Computed values

At the r2SCAN level, GaPt2Ca2 (C2/c, no. 15) shows a resistivity temperature coefficient α at 300 K of 0.35 % per K, a specific electrical resistance at 77 K of 7.3 μΩ-cm, a 8 nm wire resistivity at 300 K along the best of three axes of 56 μΩ-cm, an electronic mean free path λ at T = 300 K weighted by contribution to the current of 14 nm, a Drude momentum relaxation time at 300 K of 19 fs and a κ_e (Wiedemann–Franz, 300 K) of 18 W/mK.